According to HSE06 on r²SCAN geometries, interstitially incorporated Mn in amorphous HfSiO4 (charge +2, mean over cells) (remark: not checked against measurements; a learned potential made the glass) has a migration energy barrier to a distance of 10 Å, referenced to the lowest site of 1.70 eV.

According to PBEsol on r²SCAN geometries, interstitially incorporated Ti in amorphous HfSiO4 (charge +3, mean over cells) (remark: not checked against measurements; a learned potential made the glass) has a migration energy barrier to a distance of 10 Å, referenced to the lowest site of 2.35 eV.